Within HSE06, a (100) slab of Cu2 Ge1 Se2 Te1 (space group Imm2) (t_film = 8.1 Å) is found to have a calculated lowest direct band-gap energy E_dir of 0.530 eV.
Within r2SCAN, a neutral Li-on-Ru antisite in LiCa2RuO6 (space group P21/c) (40-atom cell, from the pure elements) (remark: doubtful) is found to have a formation enthalpy of 6.55 eV.